Calculations on the Σ31 (651)[-111] symmetric tilt grain boundary in bcc Fe with r2SCAN (remark: not checked against measurements) yield a W_sep (perfect crystal, cleaved on the boundary planes) of 5.19 J/m2.
Calculations on the Σ9 (7 7 10)/(-1 -1 14)[1-10] asymmetric tilt grain boundary in bcc Ta with r2SCAN (remark: not checked against measurements) yield a W_sep (perfect crystal, cleaved on the boundary planes) of 5.75 J/m2.